Computed values

Within optB88-vdW//r²SCAN+rVV10, the reaction [C6H5N]H* + InCp → [C6H5N]In* + CpH (InCp = (cyclopentadienyl)indium) at a full inhibitor layer of aniline (bound by aniline → C6H6N* + ½ H2; 4.5 per nm²), less one molecule per cell, on bare TiN(100) (1.78 nm² cell) (remark: not checked against measurements; its electronic state is in doubt) is found to have an activation barrier (from the adsorbed state) of 1.51 eV.